Crystal; Symmetry; Case; Theory; Remark; Result
bare Si(001)-2×1; -; "band of the twist of SiH2 bonded to two Si (mixed with the motion of the slab's own bonds; one mode per cell) at the reacting site after the step SiH2(g) → SiH2* (at the two atoms of one dimer (bare Si and bare Si)), 2.4 nm² cell"; rev-vdW-DF2; the product may have lower forms; wave number (harmonic) 534 cm^-1
a-SiO₂ terminated by OH at an areal density of 4.1 nm⁻²; -; "band of the C-C stretch of CH3 bonded to C (mixed with the N-C stretch of CH3 bonded to N; one mode per cell) at the reacting site before the step O-H* + O-Hf(NEtMe)3* → (O)2Hf(NEtMe)2* + HNEtMe (earlier: Hf(NEtMe)4 binds at O-H and loses NEtMe as HNEtMe), 1.5 nm² cell"; DFT-PBEsol; "such values missed their lab check in r2SCAN+rVV10; one small patch, and a learned potential made the glass"; wave number (harmonic) 1026 cm^-1
aminated monoclinic HfO2(001), with 3.8 bridging NH2 and 3.8 bridging OH per nm²; -; band of the symmetric N-H stretch of NH2 bonded to two Hf (4 modes per cell), 1.1 nm² cell; r2SCAN+rVV10; such values missed their lab check in r2SCAN+rVV10; "intensity-weighted mean harmonic frequency 3475 cm^-1; band position with Morse anharmonic correction 3318 cm^-1; harmonic wavenumber with deuterium substituted for hydrogen 2513 cm^-1"
β-Si₃N₄; P6₃/m, #176; pair made of a N-site vacancy and a C-for-Si substitution, charge +3, Cs symmetry, local vibrational mode: the highest of 2, mainly a stretch of N-C; PBEsol at r2SCAN's lattice; -; wave number within the harmonic approximation 1296 cm^-1
hydroxylated alpha-Al₂O₃ (0001) carrying 15.3 × 10¹⁴ bridging OH/cm²; -; "band of the bend of OH bonded to two Al (the higher in wavenumber of 2 such; 2 modes per cell) at the reacting site after the step O-H* + HfCl4 → O-HfCl3* + HCl, 1.4 nm² cell"; DFT-PBEsol; "such values missed their lab check in r2SCAN+rVV10; the product may have lower forms"; intensity-weighted mean harmonic frequency 917 cm^-1